compound & space group & system & method & DOS within ~0.4 eV of EF [states/eV per atom] & electron spin polarization in an energy window around EF [%] & total magnetization of the cell [μ_B] & largest atomic spin magnetic moment [μ_B] \\
\hline
CsMnVCl6 & P312 & neutral Cs interstitial, 27-atom cell & r²SCAN+rVV10 & 0.188 & 100 & 22 & 4.580 \\